- thermal ALD of W on W(110) from WOCl4, then O2, doses: 10 Pa for 2 s then 100 Pa for 10 s, with 5 s purges: a mean-field microkinetic model on r2SCAN+rVV10//rev-vdW-DF2 (worse than guessing on published processes) (remark: this model missed its lab check; saturation is unsure, as dense layers rebuild the surface; no growth of W, with solid WO3 favoured; that may be false, as this functional puts deposition too far uphill) net W atom uptake per ALD cycle at 100 °C 0.00 atoms/nm²